Simulation summary

Formula & Space group & Method & Remark & Result \\
\hline
KCdTlCl$_6$ & P312, trigonal & LDA & doubtful: it relaxed to a cell whose proportions differ from the given one's by over 8% & electron effective mass 0.60 m0 \\
Hg$_5$Se$_3$Te$_2$ & R3m, rhombohedral & Stillinger-Weber (force field) & - & K$_0$ 47 GPa \\
Cs$_2$TeN$_2$ & R-3m, rhombohedral & MS2 & doubtful: it includes the strain energy of another functional's geometry & enthalpy of formation -0.67 eV atom⁻¹ \\
CuAgAl$_2$C$_2$O$_2$Cl$_8$ & P1, triclinic & LDA & doubtful & electron effective mass 3.57 m0 \\
ZnZr3Ti2 & P4/mmm & PBEsol & doubtful & ab-plane electron-phonon resistivity at 300 K 84.05 uOhm cm; c-axis electron-phonon resistivity at 300 K 175.0 uOhm cm; λ$_e$-ph 1.477; electronic mean free path at T = 300 K 1.238 nm \\
Ti$_3$Se & Cmcm, orthorhombic & r²SCAN & - & electronic DOS in a window of about ±0.2 eV centered on the Fermi energy 0.705 states/eV per atom \\
LaInAl3 & I4mm & HSE06 & - & theoretical band gap 0.00 eV \\
Al3SbS4Se2 & Cm & vdW-DF3-opt1 & - & enthalpy of formation -0.83 eV atom⁻¹ \\
SiSn & Imm2, orthorhombic & LC-ωPBE & - & theoretical band gap 4.29 eV \\
Ba$_2$CaTe$_3$ & P-3m1, trigonal & LDA & - & V/N 36.9 Å³ per atom \\
AlGa$_2$P$_2$Sb & Imm2, orthorhombic & r²SCAN & - & frequency of the highest optical mode at Γ in the computed cell 409.3 cm^-1 \\
MgHg$_2$SSe$_2$ & Cmc2$_1$, orthorhombic & PET-MAD-S 1.6 (machine-learned potential) & - & K$_0$ 49 GPa \\
TlHHfF$_6$ & P1, triclinic & PBEsol & doubtful & hole effective mass m$_h$* harmonically averaged over directions 3.724 m0 \\
CaNa$_2$S$_2$ & P-3m1, trigonal & PET-OMat-S+D3(BJ) (machine-learned potential) & - & Hill shear modulus 25.37 GPa; VRH-averaged elastic modulus E 63.57 GPa; c$_{11}$ 76.27 GPa; c$_{12}$ 28.53 GPa; c$_{13}$ 28.10 GPa; c$_{33}$ 64.76 GPa \\
ZnLaYAl & F-43m & PET-MAD-S 1.6 (machine-learned potential) & - & enthalpy of formation -0.44 eV atom⁻¹ \\
Hf$_5$Hg & P4/mmm, tetragonal & HSE06 & - & enthalpy of formation -0.04 eV atom⁻¹ \\